| Crystal | Space group | System | Method | Result |
|---|---|---|---|---|
| Cd7Hg8MoS8Te8 | P1, #1 | - | r²SCAN+rVV10 | ΔH_f -0.3 eV atom⁻¹ |
| manganese niobium oxide MnNb3O6 | C2/m, #12 | (11-1)-oriented surface | DFT-r2SCAN | r²SCAN adsorption energy of H -0.30 eV; r2SCAN-calculated adsorption energy E_ads for OH -1.62 eV; ΔE(H*) − ΔE(OH*) computed with r2SCAN 1.32 eV |
| manganese aluminum germanide Mn6AlGe | P4/mmm, #123 | - | r²SCAN+rVV10 | mean E_vac for a set of vacancies 1.54 eV |
| yttrium gallium oxide Y3GaO6 | Cmc21, #36 | - | DFT-HSE06 | mean atomic volume 13 Å³ per atom |